Computed values

[DD-r2SCAN] zinc blende GaAs [F-43m], N–H complex (N_As–H_i), μ_tot(q = +1) = 0 μB, μ_tot(q = 0) = 1 μB: transition level above valence band (+1/0) = 0.93 eV, transition level below conduction band (+1/0) = 0.42 eV
[rev-vdW-DF2] (101) surface of α-cristobalite SiO2 with 4.9 Q³ silanols/nm², band of the bend of OH bonded to Si (mixed with the Si-O stretch of OH bonded to Si; motion of the slab's own bonds; 2 modes per cell) at the reacting site before the step O-H* + HfCp2Me2 → O-Hf(C5H5)2Me* + CH4, cell covering 1.6 square nanometres (remark: not checked against measurements): infrared intensity (per cell, field normal to the surface) = 27 km/mol